Simulation summary

Within ωB97M-V//ωB97X-D3(BJ) (ωB97X-V for some structures), the vapor-phase conversion of WOF<sub>4</sub> and Zn(C<sub>2</sub>H<sub>5</sub>)<sub>2</sub> into WO(C<sub>2</sub>H<sub>5</sub>)F<sub>3</sub> and Zn(C<sub>2</sub>H<sub>5</sub>)F by exchange of ligands (remark: not checked against measurements) is found to have an enthalpy barrier at 298 K with respect to the free reactants on the singlet potential energy surface of 11.1 kJ mol⁻¹.

the gas-phase reaction BMe2(nPr) → BHMe2 + propene was studied in ωB97M-V (remark: this method missed its lab check), where its H<sub>TS</sub> − H<sub>reactants</sub> at 298 K, single step equals 130.8 kJ mol⁻¹, its ΔG‡ (298 K, 1 bar), one step equals 139 kJ mol⁻¹, its ΔG‡ (500 K, 1 bar), one step equals 143 kJ mol⁻¹, its ΔG‡ (700 K, 1 bar), one step equals 147 kJ mol⁻¹ and its ΔS^‡ for one step at 298 K, 1 bar equals -28 J/(mol K).